Crystal; Space group; Theory; Remark; Energy of mixing from Ag2HgSnSe2Te2 and Ag2HgSnS2Te2 in the Fmm2 structure [meV/atom]
Ag2HgSnSeSTe2; Cm; r2SCAN; doubtful: it includes the strain energy of another functional's geometry; -1.067